Calculated properties

* Bi2S3 (space group R-3c), (0001) surface, 12.4 Å film: HSE mean nearest-neighbour (NN) spacing 2.657 Å, vertical distance between the film's topmost and bottommost nuclei 10.86 Å, shortest interatomic contact 2.541 Å
* NiIr4W5(110) (space group P4/mmm), 7.7 Å film: r²SCAN mean nearest-neighbour (NN) spacing 2.618 Å, vertical distance between the film's topmost and bottommost nuclei 5.704 Å, shortest interatomic contact 2.461 Å
* TiGeO4(001) (space group P21/c), 7.4 Å film: r²SCAN mean nearest-neighbour (NN) spacing 1.843 Å, vertical distance between the film's topmost and bottommost nuclei 6.370 Å, shortest interatomic contact 1.791 Å
* RhTi2(110) (space group I4/mmm), 4.3 Å film: r²SCAN mean nearest-neighbour (NN) spacing 2.503 Å, vertical distance between the film's topmost and bottommost nuclei 2.032 Å, shortest interatomic contact 2.503 Å